Calculated properties

CuWNO6 (P-1, No. 2); r2SCAN+rVV10; E_form -1.3 eV atom⁻¹